Calculated properties

crystal & space group & case & method & Bader charge of the Au atom (defect charge 0) [e] & Bader charge of the Au atom (defect charge -2) [e] & Bader charge of the Au atom (defect charge -3) [e] & Bader charge of the Au atom (defect charge -4) [e] \\
\hline
ferroelectric lithium niobate & #161 & gold replacing niobium (AuNb) & r²SCAN & 1.77 & 1.32 & 1.05 & 0.49 \\